Calculated properties

We ran LAK on CdCu2O3 in I-4m2 and found that its magnetization M is 0.33 μ_B/atom.
We ran r²SCAN+D4+SOC on the lithium gold fluoride Li<sub>2</sub>AuF<sub>5</sub> in Cmcm, No. 63 (remark: doubtful) and found that its conduction-band effective mass is 2.24 mₑ.
We ran LDA+U on the tin magnesium oxide Sn<sub>5</sub>Mg<sub>3</sub>O<sub>8</sub> in P4mm, No. 99 and found that its orientationally averaged effective hole mass (harmonic average) is 1.345 mₑ.
When the hafnium zirconium vanadium nitride HfZr<sub>2</sub>VN<sub>4</sub> in C2/m, No. 12 is calculated with PET-OMat-S (machine-learned potential), the cell volume per atom is 11.3 Å3/atom.